Calculated properties

| Compound | Space group | Case | Method | Remark | Hole effective mass (harmonic mean over directions) [m_e] |
|---|---|---|---|---|---|
| monoclinic Rb2Li2HfTe4 | C2/m, monoclinic | - | PBEsol | doubtful | 0.304 |
| brannerite-type zinc metavanadate | - | -1% uniaxial strain along [001] | vdW-DF-cx | - | 1.216 |
| orthorhombic dichlorodifluoromethane | Fdd2, orthorhombic | - | PBEsol+D3 | doubtful | 8.961 |
| triclinic silver dimolybdate | - | -1% biaxial strain in the (100) plane | r2SCAN | doubtful | 1.938 |